Calculated properties

According to r2SCAN+U, RbCuCl2F (I4/mcm, tetragonal) has a computed band-gap energy of 1.91 eV.
According to r2SCAN+rVV10 shifted to the HSE06 gap, Pb2PdBr6 (P21/c, monoclinic) has a refractive index at 589 nm in a direction 14° from the a axis of 2.53, a b-axis refractive index at 589 nm of 2.67 and a principal index of refraction at λ = 589 nm with vibration direction 14° from c of 2.74.
At the r²SCAN level, Ca2Ni4GaAs3 (P-4m2, tetragonal) shows a CIELAB lightness L* of 76, a colour parameter a* of -2, a b* of 17 and a CIELAB chroma of 17.
According to r²SCAN, ZrCoRhIn (F-43m, cubic) has a CIELAB lightness L* of 75, a colour parameter a* of -4, a b* of 1 and a CIELAB chroma of 4.
According to r²SCAN, Hf2Zr3In (Pmc21) has an enthalpy of formation of -0.11 eV atom⁻¹.
At the r2SCAN+U level, NiSbBO5 (C2/c) shows an electron effective mass for density of states calculations of 20 m_e, an effective DOS N_c (T = 300 K) of 2.3e+21 per cm³, a CB1–CB2 separation within the CBM spin channel of 0.01 eV, a hole effective mass of 2.5 m_e, an effective hole mass for density of states calculations of 2.6 m_e and a hole effective density of states (Nv) at 300 K of 1e+20 per cm³.
At the r²SCAN level, ordered PdSn0.25Si0.75 (Pm, monoclinic) shows an enthalpy of formation of -0.46 eV atom⁻¹.
At the r2SCAN+rVV10 level, Rb3Bi3UTe8 (R-3m, rhombohedral) shows a mean net atomic charge of Rb from Bader analysis of 0.78 e, a mean net atomic charge of Bi from Bader analysis of 0.90 e, a mean net atomic charge of U from Bader analysis of 1.80 e and a mean net atomic charge of Te from Bader analysis of -0.86 e.
At the r2SCAN+rVV10 level, Cs2Sc2UTe6 (C2/m, monoclinic) shows a magnetic moment of 0.00 μ_B/atom.
At the HSE06 level, C15H15FN4O2S2 (P-1, triclinic) shows a computed band-gap energy of 3.71 eV.
At the r2SCAN+U level, Bi2FeTiO6 (Pm, monoclinic) shows a maximum spin moment within an atomic sphere of 3.27 Bohr magnetons.
According to r²SCAN, La4Co3Ni (Pmm2, orthorhombic) has an enthalpy of formation of -0.02 eV atom⁻¹.
At the r²SCAN level, Ru2TiSn (P4/mmm, tetragonal) shows an enthalpy of formation of -0.56 eV atom⁻¹.
At the r2SCAN+rVV10 level, C6H10S2 (P21/c, monoclinic) shows an average volume of carbon atoms by Bader partitioning of 11.5 Å3, an average volume of hydrogen atoms by Bader partitioning of 6.8 Å3 and an average volume of sulfur atoms by Bader partitioning of 25.1 Å3.
According to r2SCAN+rVV10, Y5GeTe5 (C2/m, monoclinic) has an interband part of Im ε(ω) at a photon energy of 0.5 eV of 2.8, an interband part of Im ε(ω) at a photon energy of 0.75 eV of 1.5, an interband part of Im ε(ω) at a photon energy of 1 eV of 1.9, an interband part of Im ε(ω) at a photon energy of 1.25 eV of 1.6, an interband part of Im ε(ω) at a photon energy of 1.5 eV of 4.4 and an interband part of Im ε(ω) at a photon energy of 2 eV of 5.3.
According to r²SCAN, YSc2PdO (P4/mmm, tetragonal) has an abs. cross section per particle volume (small sphere in water, 400–700 nm) of 21 μm²/μm³ and an abs. cross section per particle volume (small sphere in water, 700–1350 nm) of 8.4 μm²/μm³.